Pb2MgBr6 (space group C2/m, no. 12) was studied in r²SCAN+rVV10, where its volume per atom equals 29.7 Å³/atom. Zr2Rh4In3 (space group C2/m, no. 12) was studied in DFT (r2SCAN), where its absorption cross section per unit volume of a small sphere in water from 400 to 700 nm equals 11 μm²/μm³ and its absorption cross section per unit volume of a small sphere in water from 700 to 1350 nm equals 4.8 μm²/μm³.